DFT results

RbDyO2(0001) (R-3m)/InF3(01-12) (R-3c) / r2SCAN+rVV10 with HSE06 band edges (remark: 4f levels left out) / barrier height for holes going from the film to the substrate: 5.80 eV / barrier height for electrons going from the substrate to the film: 4.40 eV
AlAsO4(01-12) (P3_121)/SiO2(01-11) (P3_221) / r2SCAN+rVV10 with HSE06 band edges / barrier height for holes going from the film to the substrate: -0.274 eV / barrier height for electrons going from the substrate to the film: -1.91 eV
Bi(0001) coating on matlockite-structured LaOBr(001) / r2SCAN+rVV10 / separation between the metal and substrate slabs: 3.13 Å
SrTe(100) (Fm-3m) on a NaI(100) (Fm-3m) substrate, lattice match 2 / r2SCAN+rVV10 / work of separation: 0.219 J/m² / shortest interatomic distance across the interface: 3.45 Å / dipole potential step across the interface: 0.190 eV
LuNiAl (space group P-62m) / DFT-r2SCAN / modulus of elasticity in shear: 38 GPa / Young's modulus of elasticity: 101 GPa
TcP3(100) (Pnma) on a 6H SiC(10-10) substrate / r2SCAN+rVV10 / shortest interatomic distance across the interface: 1.67 Å / dipole potential step across the interface: -0.347 eV
NbGa3(101) (I4/mmm) on a B(11-20) (R-3m) substrate / r2SCAN+rVV10 (remark: this method failed a lab check: work of separation) / work of separation: 2.98 J/m²
Ru(0001) on ThO2(110) (fluorite structure) / r2SCAN+rVV10 with HSE06 band edges / n-type Schottky barrier: 3.18 eV
OsAs2(010) (Pnnm)/CuInS2(101) (I-42d), lattice match 2 / r2SCAN+rVV10 with HSE06 band edges / barrier height for holes going from the film to the substrate: -0.170 eV / barrier height for electrons going from the substrate to the film: -0.104 eV
Ag(100) (Fm-3m) on a KCl(100) (Fm-3m) substrate / r2SCAN+rVV10 / shortest interatomic distance across the interface: 3.04 Å / dipole potential step across the interface: 1.19 eV
Fm-3m ScSe(100) on Cmce BaSiN2(010) / r2SCAN+rVV10 (remark: this method failed a lab check: work of separation) / work of separation: 0.431 J/m²
Si(100) (Fd-3m) on a ZnGeN2(010) (Pna2_1) substrate / r2SCAN+rVV10 / work of separation: 2.88 J/m² / shortest interatomic distance across the interface: 1.78 Å / dipole potential step across the interface: 0.626 eV
HfS3/PtSTe vdW heterojunction / r2SCAN+rVV10 with HSE06 band edges (remark: this method failed a lab check: barrier for holes) / barrier height for holes going from the bottom layer to the top layer: 1.54 eV
AlF3(01-12) (R-3c) on a SrO2(001) (I4/mmm) substrate / r2SCAN+rVV10 / work of separation: 0.357 J/m² / shortest interatomic distance across the interface: 2.52 Å / dipole potential step across the interface: -0.0770 eV
Bi(01-12) (R-3m) on a Si2CN4(100) (Aea2) substrate / r2SCAN+rVV10 / shortest interatomic distance across the interface: 2.31 Å / dipole potential step across the interface: -1.41 eV
interface between La3Ni and a-HfO2 / DFT-r2SCAN (remark: a learned potential made the glass) / vacuum work function of the electrode cleaved from the insulator: 2.67 eV
FeCo(110) (Pm-3m) on a CdS(110) (F-43m) substrate / r2SCAN+rVV10 / shortest interatomic distance across the interface: 2.35 Å / dipole potential step across the interface: 0.510 eV
CuScS2 (space group P3m1) / DFT-r2SCAN / modulus of elasticity in shear: 41 GPa / Young's modulus of elasticity: 107 GPa
Ag(111) (Fm-3m)/GaSe(0001) (P-6m2) interface / r2SCAN+rVV10 with HSE06 band edges (remark: this method failed a lab check: a barrier's change between two metals on one substrate) / n-type Schottky barrier: 0.368 eV / p-type Schottky barrier: 1.41 eV
TlF(100) (Pbcm) on a CsPbBr3(010) (Pnma) substrate / r2SCAN+rVV10 / work of separation: 0.287 J/m² / shortest interatomic distance across the interface: 3.28 Å / dipole potential step across the interface: -0.352 eV
I-42d CuBSe2(101) on Pmc21 AlInN2(100) [wurtzite (11-20)] / r2SCAN+rVV10 / work of separation: 1.31 J/m² / shortest interatomic distance across the interface: 1.88 Å / dipole potential step across the interface: 0.319 eV
HfSiO4 (hafnium silicate) (space group I4_1/amd) / DFT-r2SCAN / mass density: 6.95 g/cc / formation energy with respect to competing phases: -40 meV per atom / cohesive energy per atom: 7.18 eV atom⁻¹; vs experiment: density 6.97 g/cm³ (hafnon (zircon type))
interface between Al3Y and a-HfO2 / DFT-r2SCAN (remark: a learned potential made the glass; this method failed a lab check: effective work function on HfO₂) / WF_eff: 3.40 eV
Ccce AuSn4(010) on C2/c BiO2(11-1) / r2SCAN+rVV10 with HSE06 band edges (remark: this method failed a lab check: a barrier's change between two metals on one substrate) / n-type Schottky barrier: 0.249 eV / p-type Schottky barrier: 2.06 eV
Immm RbO(001) on I-42d CuGaS2(110), fit 2 / r2SCAN+rVV10 with HSE06 band edges / barrier height for holes going from the film to the substrate: 1.12 eV / barrier height for electrons going from the substrate to the film: 2.43 eV
AlN(10-10) (P6_3mc)/ZrO2(100) (Pca2_1) / r2SCAN+rVV10 with HSE06 band edges / barrier height for holes going from the film to the substrate: 1.64 eV / barrier height for electrons going from the substrate to the film: 1.78 eV
Ge(100) (Fd-3m) on a BeO(11-20) (P6_3mc) substrate, lattice match 2 / r2SCAN+rVV10 / work of separation: 0.454 J/m² / shortest interatomic distance across the interface: 2.24 Å / dipole potential step across the interface: 0.477 eV
TiSb2(112) (I4/mcm) on a Cr(111) (Im-3m) substrate / r2SCAN+rVV10 / work of separation: 2.88 J/m² / shortest interatomic distance across the interface: 2.52 Å / Φ(film) − Φ(substrate): 0.681 eV
Ca2Pt3O8(0001) (R-3m) on a WS2(0001) (P6_3/mmc) substrate / r2SCAN+rVV10 / work of separation: 0.500 J/m² / shortest interatomic distance across the interface: 2.99 Å / dipole potential step across the interface: -1.09 eV
V3S(110) (I-42m) on a SrSi6N8(100) (Imm2) substrate / r2SCAN+rVV10 (remark: this method failed a lab check: work of separation) / work of separation: 2.54 J/m²
two-layer CrPS3 / r2SCAN+rVV10 / interlayer normal stiffness: 54.9 GPa/nm / tangential interface stiffness (K_t): 12.4 GPa/nm / vdW gap between facing atomic planes: 3.28 Å
Cu(110) (Fm-3m)/GdScO3(100) (Pnma) interface / r2SCAN+rVV10 with HSE06 band edges (remark: this method failed a lab check: a barrier's change between two metals on one substrate; 4f levels left out) / n-type Schottky barrier: 2.71 eV / p-type Schottky barrier: 3.57 eV